Calculated properties

DFT-HSE06 predicts that Rb2SnI3Br in Immm has a calculated electronic band gap of 1.2 eV.

DFT-r2SCAN gives Ba2Pt4CuSb3 (barium platinum copper antimonide) in P-4m2 an antimony 5s occupation number per atom of 1.7, a barycentre of the filled part of the Sb 5s band referenced to the Fermi energy of -9.92 eV, an antimony 5p occupation number per atom of 3.7 and a barycentre of the filled part of the Sb 5p band referenced to the Fermi energy of -3.70 eV.

DFT-r2SCAN predicts that PbCu2O2 (lead copper oxide) in C2/c has an electric field gradient Vzz at Pb of -30.4 ×10²¹ V/m², a Pb-site field-gradient asymmetry parameter of 0.44, an electric field gradient Vzz at O of -3.42 ×10²¹ V/m², an O-site field-gradient asymmetry parameter of 0.34, an unsigned quadrupole coupling constant (QCC) of O of 2.12 MHz and a highest O NQR frequency of 0.620 MHz.

DFT-r2SCAN gives PbGdF5 (lead gadolinium fluoride) in C2/c an electron effective mass m* of 0.91 m0.

DFT-r2SCAN gives Sc2Pt2In3Ga in Cm a compression modulus of 111 GPa.

DFT-r2SCAN predicts that Sr2Ag3Zn4In in P-4m2 has an orbital-resolved DOS at EF for Sr 4d (eV⁻¹ per Sr atom) of 0.85, an orbital-resolved DOS at EF for Ag 4d (eV⁻¹ per Ag atom) of 0.045, an orbital-resolved DOS at EF for Zn 3d (eV⁻¹ per Zn atom) of 0.007, an orbital-resolved DOS at EF for In 5s (eV⁻¹ per In atom) of 0.045 and an orbital-resolved DOS at EF for In 5p (eV⁻¹ per In atom) of 0.74.

r2SCAN+rVV10 predicts that RbSrPSe4 in P2_1/m has a volume of 30 Å³ per atom.

DFT-r2SCAN predicts that intermetallic BaSr2Ca10 in Fmmm has a formation enthalpy of 0.1 eV per atom.